Simulation summary

PET-OMAD-S (machine-learned potential) predicts that Cd2SnPbPAs3 (P1) has a shear modulus (Hill average) of 23.09 GPa, a Young's modulus (Hill average) of 60.42 GPa, a Poisson's ratio (Hill average) of 0.308, a longitudinal speed of sound in a polycrystal of 3.728 km/s, a transverse speed of sound in a polycrystal of 1.963 km/s and an elastic Debye temperature of 215.3 K.

PBEsol predicts that InAl2P2N (P3m1) has a shear modulus (Hill average) of 44.68 GPa, a Young's modulus (Hill average) of 116.0 GPa, an elastic constant C11 of 164.7 GPa, an elastic constant C12 of 63.53 GPa, an elastic constant C13 of 54.14 GPa and an elastic constant C33 of 192.1 GPa.

PET-OMAD-S (machine-learned potential) predicts that B2Al2NP3 (C2) has a shear modulus (Hill average) of 83.06 GPa, a Young's modulus (Hill average) of 207.4 GPa, a Poisson's ratio (Hill average) of 0.248, a Vickers hardness (empirical estimate) of 12.54 GPa, a longitudinal speed of sound in a polycrystal of 9.290 km/s and a transverse speed of sound in a polycrystal of 5.374 km/s.

PET-OMAD-S (machine-learned potential) gives Mo2WAl (Fm-3m) a shear modulus (Hill average) of 47.92 GPa, a Young's modulus (Hill average) of 134.2 GPa, an elastic constant C11 of 245.2 GPa, an elastic constant C12 of 214.0 GPa, an elastic constant C44 of 97.02 GPa and a Poisson's ratio (Hill average) of 0.400.

PET-OMat-S (machine-learned potential) gives K2CdGeCl6 (R3) a shear modulus (Hill average) of 6.06 GPa, a Young's modulus (Hill average) of 16.82 GPa, an elastic constant C11 of 42.47 GPa, an elastic constant C12 of 27.07 GPa, an elastic constant C13 of 19.52 GPa and an elastic constant C33 of 25.03 GPa.

MACE-MPA-0 (machine-learned potential) gives Ca3Al (P-6m2) a shear modulus (Hill average) of 6.38 GPa, a Young's modulus (Hill average) of 17.35 GPa, an elastic constant C11 of 26.05 GPa, an elastic constant C12 of 20.45 GPa, an elastic constant C13 of 11.24 GPa and an elastic constant C33 of 48.62 GPa.

MACE-MPA-0 (machine-learned potential) gives Cu2CdSiS3Se (Cm) a shear modulus (Hill average) of 24.29 GPa, a Young's modulus (Hill average) of 64.79 GPa, a Poisson's ratio (Hill average) of 0.334, a longitudinal speed of sound in a polycrystal of 4.663 km/s, a transverse speed of sound in a polycrystal of 2.328 km/s and an elastic Debye temperature of 284.1 K.

PET-OMAD-S (machine-learned potential) gives Mg2Pd3Sn2 (R3m) a shear modulus (Hill average) of 41.09 GPa, a Young's modulus (Hill average) of 108.0 GPa, an elastic constant C11 of 159.2 GPa, an elastic constant C12 of 79.11 GPa, an elastic constant C13 of 57.98 GPa and an elastic constant C33 of 163.7 GPa.

EAM (force field) gives Fe7Pt (Im-3m) a shear modulus (Hill average) of 87.79 GPa, a Young's modulus (Hill average) of 230.6 GPa, an elastic constant C11 of 272.8 GPa, an elastic constant C12 of 172.7 GPa, an elastic constant C44 of 127.9 GPa and a Poisson's ratio (Hill average) of 0.314.

MACE-MPA-0 (machine-learned potential) predicts that MgPd5As (P4/mmm) has a shear modulus (Hill average) of 51.62 GPa, a Young's modulus (Hill average) of 136.0 GPa, an elastic constant C11 of 173.3 GPa, an elastic constant C12 of 100.8 GPa, an elastic constant C13 of 96.94 GPa and an elastic constant C33 of 181.3 GPa.

PET-OMAD-S (machine-learned potential) predicts that CsNaSe (P-6m2) has a shear modulus (Hill average) of 10.32 GPa, a Young's modulus (Hill average) of 25.98 GPa, an elastic constant C11 of 43.30 GPa, an elastic constant C12 of 25.29 GPa, an elastic constant C13 of -2.32 GPa and an elastic constant C33 of 39.79 GPa.

PET-OMAD-S (machine-learned potential) predicts that LaAgCdAs2 (P3m1) has a shear modulus (Hill average) of 24.15 GPa, a Young's modulus (Hill average) of 64.82 GPa, an elastic constant C11 of 118.0 GPa, an elastic constant C12 of 50.34 GPa, an elastic constant C13 of 44.52 GPa and an elastic constant C33 of 102.6 GPa.

MACE-MPA-0 (machine-learned potential) gives Y3Ir2Pd (P4/mmm) a shear modulus (Hill average) of 34.12 GPa, a Young's modulus (Hill average) of 92.90 GPa, an elastic constant C11 of 145.9 GPa, an elastic constant C12 of 98.79 GPa, an elastic constant C13 of 92.87 GPa and an elastic constant C33 of 145.9 GPa.

PET-OMAD-S (machine-learned potential) predicts that NaBaHgSb (F-43m) has a shear modulus (Hill average) of 11.49 GPa, a Young's modulus (Hill average) of 30.31 GPa, an elastic constant C11 of 48.69 GPa, an elastic constant C12 of 17.54 GPa, an elastic constant C44 of 9.36 GPa and a Poisson's ratio (Hill average) of 0.319.

PBEsol gives Cd4Se2STe (Cmmm) a shear modulus (Hill average) of 27.77 GPa, a Young's modulus (Hill average) of 73.37 GPa, a Poisson's ratio (Hill average) of 0.321, a longitudinal speed of sound in a polycrystal of 3.883 km/s, a transverse speed of sound in a polycrystal of 1.993 km/s and an elastic Debye temperature of 234.4 K.

LC-ωPBE gives BaCuO4 (P-1) a shear modulus (Hill average) of 24.42 GPa, a Young's modulus (Hill average) of 65.03 GPa, a Poisson's ratio (Hill average) of 0.332, a longitudinal speed of sound in a polycrystal of 4.322 km/s, a transverse speed of sound in a polycrystal of 2.169 km/s and an elastic Debye temperature of 299.6 K.